Computed values

GeBi4Te7 (P-3m1), Nb substituting for Bi (site 2 of 2), 1 in 12 by PBEsol → net spin moment of the cell 2 μB, largest spin moment on one atom 1.978 μB
IrLiNa<sub>2</sub>Cl<sub>6</sub> (R3, No. 146), neutral H interstitial, 40-atom cell by optB88-vdW → net spin moment of the cell 1 μB, largest spin moment on one atom 0.537 μB
AuFr<sub>5</sub>Br<sub>4</sub> (Fmmm, No. 69), Se replacing Br (site 2 of 2), 1 in 12 by r2SCAN+D4 → net spin moment of the cell 1 μB, largest spin moment on one atom 0.869 μB
Pt<sub>2</sub>B (P6<sub>3</sub>/mmc, No. 194), Co replacing Pt, 1 in 16 by HSE06 (remark: doubtful) → net spin moment of the cell 2.946 μB
Bi<sub>4</sub>Si<sub>3</sub>O<sub>12</sub> (I-43d, No. 220), vanadium replacing Bi, 1 in 8 by r2SCAN → net spin moment of the cell 2 μB, largest spin moment on one atom 1.615 μB
alpha-Ga<sub>2</sub>O<sub>3</sub> (R-3c, No. 167), Pt replacing Ga, 1 in 16 by r2SCAN → net spin moment of the cell 1 μB, largest spin moment on one atom 0.613 μB
Rh2O3(II)-type Al<sub>2</sub>O<sub>3</sub>, vanadium replacing Al, 1 in 16 by vdW-DF → net spin moment of the cell 2 μB, largest spin moment on one atom 1.772 μB
cubic Sc<sub>2</sub>O<sub>3</sub>, Gd replacing Sc (site 1 of 2), 1 in 16 by PBEsol → net spin moment of the cell 7 μB, largest spin moment on one atom 6.823 μB